When BaCa2Ag2Sn2 [R-3m] is calculated with r²SCAN, the states at the Fermi level is 0.11 per eV per atom.
We ran r²SCAN on Zr3Co2Al5 [P4/mbm] and found that its states at the Fermi level is 0.46 per eV per atom.
When TlNiNpS3 [P21/m] is calculated with r²SCAN, the states at the Fermi level is 0.20 per eV per atom.
We ran r2SCAN+rVV10 on La3CuN [P4/mbm] and found that its states at the Fermi level is 0.70 per eV per atom.
We ran r2SCAN+rVV10 on La3ZnN [Pnma] and found that its states at the Fermi level is 0.39 per eV per atom.
When Sr2Mg15In2 [R-3m] is calculated with r²SCAN, the states at the Fermi level is 0.32 per eV per atom.
When RhGeTe4 [Cmc21] is calculated with r2SCAN+rVV10, the states at the Fermi level is 0.30 per eV per atom.
When Zr6PdAs2 [P-62m] is calculated with r²SCAN, the states at the Fermi level is 0.73 per eV per atom.